Computed values

Calculations on Ga4N2PSb [Amm2] with r2SCAN yield an atomic volume of 17.2 Å3/atom.
Calculations on Co₂Pd₃Ni₂ [#160] with r2SCAN yield an atomic volume of 12.8 Å3/atom.